We ran DFT (r2SCAN) on orthorhombic Al$_3$NiPt$_2$ [Fmmm] and found that its D(E) averaged from about 0.4 eV below to about 0.4 eV above E$_F$ is 0.562 states/eV per atom and its configurational energy (P-4m2 ordering taken as zero) is 30.80 meV/atom.
When orthorhombic AgCu$_4$Ga$_2$LiS$_8$ [Amm2] ((010)-plane biaxial strain: -2%) is calculated with DFT-PBEsol, the D(E) averaged from about 0.4 eV below to about 0.4 eV above E$_F$ is 0.602 states/eV per atom, the energy difference ΔE with respect to the unstrained lattice is 4.491 meV/atom and the avg. in-plane stress (+ = tension) is -1.973 GPa.
When orthorhombic Au$_4$PdY [Cmcm] is calculated with DFT-PBEsol, the D(E) averaged from about 0.4 eV below to about 0.4 eV above E$_F$ is 0.332 states/eV per atom, the Voigt–Reuss–Hill shear modulus is 28.82 GPa, the E$_{VRH}$ is 81.15 GPa, the total energy with respect to the R3m structure is 12.75 meV/atom, the isotropic Poisson ratio (VRH) is 0.408 and the polycrystalline longitudinal sound velocity is 3.504 km/s.
When trigonal Hf$_3$Se$_9$Ta$_2$Te [P3m1] is calculated with hybrid DFT (HSE06), the D(E) averaged from about 0.4 eV below to about 0.4 eV above E$_F$ is 0.271 states/eV per atom.
We ran DFT (r2SCAN) on monoclinic CrPd$_2$ [P2$_1$/m] and found that its D(E) averaged from about 0.4 eV below to about 0.4 eV above E$_F$ is 0.963 states/eV per atom and its largest local magnetic moment (spin contribution) is 3.392 Bohr magnetons.
When monoclinic BHfZr [P2$_1$/m] (P21/m configuration, 64% heteroatomic pairs) is calculated with vdW-DF3-opt1, the D(E) averaged from about 0.4 eV below to about 0.4 eV above E$_F$ is 0.650 states/eV per atom.
We ran DFT (r2SCAN) on monoclinic NbPt$_2$Se$_8$Sn [P2/m] and found that its D(E) averaged from about 0.4 eV below to about 0.4 eV above E$_F$ is 0.266 states/eV per atom.
We ran DFT (r2SCAN) on orthorhombic Cd$_5$PRu$_6$ [Immm] (external pressure of 20 GPa) and found that its D(E) averaged from about 0.4 eV below to about 0.4 eV above E$_F$ is 0.781 states/eV per atom, its near-E$_F$ spin polarization is -19.41 % and its largest local magnetic moment (spin contribution) is 0.986 Bohr magnetons.